Computed values

Compound  System  Theory  Remark  ¹¹⁵In quadrupolar coupling constant C_Q [MHz]
amorphous In-Ga oxide (In:Ga = 3:1)  In atom (bonded to 6 O; 2.74 Å from the defect) at interstitial H (charge -1; as a hydroxyl; nearest metals Ga at 2.5 Å, Ga at 2.5 Å, In at 2.5 Å, In at 2.6 Å and In at 2.7 Å)  HSE06 on r²SCAN geometries  such values missed their lab check, which had only other elements; a learned potential made the glass; metals trap two of the electrons, and in HSE06 such forms are almost never as stable as charge +1; the sign means little, as η is near 1  257